DFT results

crystal	symmetry	functional	computed minimum direct energy gap [eV]
rhombohedral CsSbTe2	R-3m	HSE06 hybrid DFT	1.675